First-principles data

Task: estimate the r²SCAN-D4/SMD//B3LYP-D4 result for the aqueous cleavage of the Si-Si bond of Si(AsH2)(SiH3)(OH)-SiH3 (a cluster model of silicon with arsenic) by water (direct pathway with no adduct intermediate, in pure water, 3 extra water molecules treated explicitly) (remark: this method missed its lab check; the change with temperature is unreliable).
Answer: decadic logarithm of the Eyring–Polanyi rate per bond in s⁻¹ at 80 °C in neat water -4.2 and decadic logarithm of the Eyring–Polanyi rate per bond in s⁻¹ at 160 °C in neat water -2.7

Task: estimate the LC-ωPBE-D3(BJ)/SMD//B3LYP-D4 result for Si–H oxidation in Si(SiH3)(SnH3)(OH)–H (SiGeSn model cluster) by HO2⁻(aq) (3 additional explicit water molecules, 1 M etchant, stepwise oxidation) (remark: this method missed its lab check; the change with temperature is unreliable).
Answer: common logarithm of the transition-state theory (TST) rate per bond per second in 1 molar etchant at 80 °C -1.7

Q: What does ωB97M-V/C-PCM//B3LYP-D4 give for Ge–Ge bond rupture on HF2⁻ attack in aqueous medium (germanium represented by the cluster GeH2F–GeH3) (associative pathway, 3 additional explicit waters, etchant concentration 1 mol/L) (remark: this method missed its lab check; the change with temperature is unreliable; ωB97M-V's barriers for Ge and SiGe are far above those from measured etch rates)?
A: The common logarithm of the transition-state theory (TST) rate per bond per second in 1 molar etchant at 80 °C is -7.3.

Task: estimate the r²SCAN-D4/SMD//B3LYP-D4 result for the aqueous cleavage of the Zn-O bond of Zn(OH)(H2O)2-OGa(OH)2(H2O) (a cluster model of an oxide of In, Ga, Zn or Sn, such as IGZO or ITO) by acid hydrolysis with H3O⁺ (3 further explicit waters, etchant at 1 mol/L, hydrolysis) (remark: this method missed its lab check; the change with temperature is unreliable; the metal has fewer neighbors than in many solids, so may react far more easily than its film; the metal may hold too few waters; ωB97M-V's barriers on metals are below measured ones; forms with a further bridge, which can be much lower, were left out).
Answer: common logarithm of the transition-state theory (TST) rate per bond per second in 1 molar etchant at 80 °C 10.2 and common logarithm of the transition-state theory (TST) rate per bond per second in 1 molar etchant at 160 °C 10.6

Q: What does r²SCAN-D4/SMD//B3LYP-D4 give for Y–O bond cleavage in Y(OH)F(H2O)-OY(OH)2(H2O) (a cluster model of Y2O3) by H2O2 in aqueous solution with the reagent's O–O bond left intact (3 additional explicit H₂O, etchant at 1 mol L⁻¹, path starting with binding of the new group at the metal center) (remark: this method missed its lab check; the change with temperature is unreliable; the metal has fewer neighbors than in many solids, so may react far more easily than its film; the metal may hold too few waters; ωB97M-V's barriers on metals are below measured ones; forms with a further bridge, which can be much lower, were left out)?
A: The common logarithm of the transition-state theory (TST) rate per bond per second in 1 molar etchant at 80 °C is 7.9.

Task: estimate the PBE0-D3(BJ)/SMD//B3LYP-D4 result for the aqueous cleavage of the Ge-F bond of Ge(OH)3-F by water (3 further explicit waters, in pure water, associative path) (remark: this method missed its lab check; the change with temperature is unreliable).
Answer: decadic logarithm of the Eyring–Polanyi rate per bond in s⁻¹ at 80 °C in neat water 6.0 and decadic logarithm of the Eyring–Polanyi rate per bond in s⁻¹ at 160 °C in neat water 5.7

Q: What does r²SCAN-D4/SMD//B3LYP-D4 give for the titanium silicate model compound Si(OH)3-OTi(OH)3 undergoing Si–O cleavage by HF combined with H3O⁺ in aqueous medium (extra explicit H2O: 3, etchant: 1 mol/L, preassociated, mechanism: associative) (remark: this method missed its lab check; the change with temperature is unreliable; the metal has fewer neighbors than in many solids, so may react far more easily than its film; the metal may hold too few waters; forms with a further bridge, which can be much lower, were left out)?
A: The log10 of the pseudo-first-order Eyring rate constant per bond in s⁻¹ at 80 °C and 1 mol/L preassociated etchant is 5.6.

Q: What does PBE0-D3(BJ)/SMD//B3LYP-D4 give for Ge–O bond cleavage in GeH2(GeH3)–OH (germanium cluster model) by HF in aqueous solution (associative pathway, 3 additional explicit waters, etchant concentration 1 mol/L) (remark: this method missed its lab check; the change with temperature is unreliable)?
A: The common logarithm of the transition-state theory (TST) rate per bond per second in 1 molar etchant at 80 °C is 1.9.

Q: What does LC-ωPBE-D3(BJ)/SMD//B3LYP-D4 give for the aqueous cleavage of the Si-O bond of Si(CH3)(OH)2-OSiH3 (a cluster model of a low-k organosilicate) by HO2⁻ (keeping its O-O bond) (associative pathway, 3 additional explicit waters, etchant concentration 1 mol/L) (remark: this method missed its lab check; the change with temperature is unreliable)?
A: The common logarithm of the transition-state theory (TST) rate per bond per second in 1 molar etchant at 80 °C is 2.8.

Task: estimate the PBE0-D3(BJ)/SMD//B3LYP-D4 result for the wet-chemical oxidation of SiGe by aqueous H2O2 as modeled at the Si-Si bond of the SiH(GeH3)(SiH3)-SiH3 cluster (3 additional explicit water molecules, 1 M etchant, stepwise oxidation) (remark: this method missed its lab check; the change with temperature is unreliable).
Answer: common logarithm of the transition-state theory (TST) rate per bond per second in 1 molar etchant at 80 °C -6.6

Q: What does PBE0-D3(BJ)/SMD//B3LYP-D4 give for HCl-mediated Si–Ge bond scission in the SiGe model cluster Si(GeH3)(OH)2-GeH3 in water (adduct-free direct pathway, 1 M etchant as a preformed complex, 3 added explicit waters) (remark: this method missed its lab check; the change with temperature is unreliable; ωB97M-V's barriers for Ge and SiGe are far above those from measured etch rates)?
A: The log10 of the pseudo-first-order Eyring rate constant per bond in s⁻¹ at 80 °C and 1 mol/L preassociated etchant is -2.7.

Q: What does r²SCAN-D4/SMD//B3LYP-D4 give for the aqueous cleavage of the Ti-O bond of Ti(OH)3-OTi(OH)3 (a cluster model of TiO2) by OH⁻ (3 further explicit waters, etchant at 1 mol/L, hydrolysis) (remark: this method missed its lab check; the change with temperature is unreliable; the metal has fewer neighbors than in many solids, so may react far more easily than its film; the metal may hold too few waters; ωB97M-V's barriers on metals are below measured ones; forms with a further bridge, which can be much lower, were left out)?
A: The common logarithm of the transition-state theory (TST) rate per bond per second in 1 molar etchant at 80 °C is 7.4.

Task: estimate the LC-ωPBE-D3(BJ)/SMD//B3LYP-D4 result for HCl-mediated Y–O bond scission in the Y2O3 model cluster Y(OH)2(H2O)-OY(OH)2(H2O) in water (1 M pre-complexed etchant, +3 explicit H2O, new metal-ligand bond forms first) (remark: this method missed its lab check; the change with temperature is unreliable; the metal has fewer neighbors than in many solids, so may react far more easily than its film; the metal may hold too few waters; ωB97M-V's barriers on metals are below measured ones; forms with a further bridge, which can be much lower, were left out).
Answer: log10 of the pseudo-first-order Eyring rate constant per bond in s⁻¹ at 80 °C and 1 mol/L preassociated etchant 5.1

Q: What does LC-ωPBE-D3(BJ)/SMD//B3LYP-D4 give for Si–N bond cleavage in Si(OH)3-NH2 (a silicon nitride cluster model) by OH⁻ with N(CH3)4⁺ in aqueous solution (extra explicit H2O: 3, etchant: 1 mol/L, preassociated, mechanism: associative) (remark: this method missed its lab check; the change with temperature is unreliable; ωB97M-V's Si-N barriers are far below those from measured etch rates)?
A: The log10 of the pseudo-first-order Eyring rate constant per bond in s⁻¹ at 80 °C and 1 mol/L preassociated etchant is 4.9.

Q: What does DLPNO-CCSD(T)/CBS//B3LYP-D4 plus ωB97M-V/SMD solvation give for joint attack of aqueous HF and H3O⁺ on cluster-modeled low-k organosilicate (Si(CH3)3-OSiH3) with Si-O bond rupture (adduct-free direct pathway, 1 M etchant as a preformed complex, 3 added explicit waters) (remark: this method missed its lab check; the change with temperature is unreliable)?
A: The log10 of the pseudo-first-order Eyring rate constant per bond in s⁻¹ at 80 °C and 1 mol/L preassociated etchant is -1.6.

Q: What does PBE0-D3(BJ)/SMD//B3LYP-D4 give for OH⁻ attack on an Y(OH)F(H2O)-OY(OH)2(H2O) cluster representing Y2O3 with Y–O bond rupture in aqueous medium (hydrolytic pathway, 1 M etchant, 3 added explicit waters) (remark: this method missed its lab check; the change with temperature is unreliable; the metal has fewer neighbors than in many solids, so may react far more easily than its film; the metal may hold too few waters; ωB97M-V's barriers on metals are below measured ones; forms with a further bridge, which can be much lower, were left out)?
A: The common logarithm of the transition-state theory (TST) rate per bond per second in 1 molar etchant at 80 °C is 8.0.

Task: estimate the LC-ωPBE-D3(BJ)/SMD//B3LYP-D4 result for the aqueous cleavage of the Si-O bond of Si(OSi(OH)3)2(OH)-OSi(OH)3 (a cluster model of SiO2) by HF2⁻ (3 further explicit waters, etchant at 1 mol/L, associative path) (remark: this method missed its lab check; the change with temperature is unreliable).
Answer: common logarithm of the transition-state theory (TST) rate per bond per second in 1 molar etchant at 80 °C 3.8

Q: What does r²SCAN-D4/SMD//B3LYP-D4 give for the aqueous cleavage of the Si-N bond of Si(CH3)(NH2)2-NHSiH3 (a cluster model of SiCN) by HF2⁻ (3 further explicit waters, etchant at 1 mol/L, associative path) (remark: this method missed its lab check; the change with temperature is unreliable; probably overstates the barrier, as another protonated group would leave first; ωB97M-V's Si-N barriers are far below those from measured etch rates)?
A: The common logarithm of the transition-state theory (TST) rate per bond per second in 1 molar etchant at 80 °C is 2.3.

Q: What does LC-ωPBE-D3(BJ)/SMD//B3LYP-D4 give for the aqueous cleavage of the Ge-O bond of GeH2(SiH3)-OH (a cluster model of SiGe) by OH⁻ (associative pathway, 3 additional explicit waters, etchant concentration 1 mol/L) (remark: this method missed its lab check; the change with temperature is unreliable)?
A: The common logarithm of the transition-state theory (TST) rate per bond per second in 1 molar etchant at 80 °C is 4.8.

Q: What does ωB97M-V/C-PCM//B3LYP-D4 give for the aqueous cleavage of the Ge-Si bond of GeH(SiH3)(OH)-SiH3 (a cluster model of SiGe) by OH⁻ (3 further explicit waters, etchant at 1 mol/L, associative path) (remark: this method missed its lab check; the change with temperature is unreliable; ωB97M-V's barriers for Ge and SiGe are far above those from measured etch rates)?
A: The common logarithm of the transition-state theory (TST) rate per bond per second in 1 molar etchant at 80 °C is -0.1.

Task: estimate the r²SCAN-D4/SMD//B3LYP-D4 result for NH3-mediated Si–O bond scission in the SiO2 model cluster Si(OSiH3)(OH)2-OSiH3 in water (associative pathway, 3 additional explicit waters, etchant concentration 1 mol/L) (remark: this method missed its lab check; the change with temperature is unreliable).
Answer: common logarithm of the transition-state theory (TST) rate per bond per second in 1 molar etchant at 80 °C -5.2

Task: estimate the ωB97M-V/C-PCM//B3LYP-D4 result for the aqueous cleavage of the Ga-O bond of Ga(OH)2(H2O)-OZn(OH)(H2O)2 (a cluster model of an oxide of In, Ga, Zn or Sn, such as IGZO or ITO) by F⁻ (3 additional explicit H₂O, etchant at 1 mol L⁻¹, path starting with binding of the new group at the metal center) (remark: this method missed its lab check; the change with temperature is unreliable; the metal has fewer neighbors than in many solids, so may react far more easily than its film; the metal may hold too few waters; ωB97M-V's barriers on metals are below measured ones; forms with a further bridge, which can be much lower, were left out).
Answer: common logarithm of the transition-state theory (TST) rate per bond per second in 1 molar etchant at 80 °C 8.9

Task: estimate the ωB97M-V/C-PCM//B3LYP-D4 result for the aqueous cleavage of the Sn-O bond of Sn(OH)2F-OSn(OH)3 (a cluster model of SnO2) by F⁻ (3 further explicit waters, etchant at 1 mol/L, a path on which the metal first binds the new group) (remark: this method missed its lab check; the change with temperature is unreliable; the metal has fewer neighbors than in many solids, so may react far more easily than its film; the metal may hold too few waters; ωB97M-V's barriers on metals are below measured ones; forms with a further bridge, which can be much lower, were left out).
Answer: common logarithm of the transition-state theory (TST) rate per bond per second in 1 molar etchant at 80 °C 5.1

Q: What does DLPNO-CCSD(T)/CBS//B3LYP-D4 plus ωB97M-V/SMD solvation give for the aqueous cleavage of the Si-O bond of Si(OH)3-OCH3 (a cluster model of deposited SiO2) by HF2⁻ (associative pathway, 3 additional explicit waters, etchant concentration 1 mol/L) (remark: this method missed its lab check; the change with temperature is unreliable)?
A: The common logarithm of the transition-state theory (TST) rate per bond per second in 1 molar etchant at 80 °C is 2.0.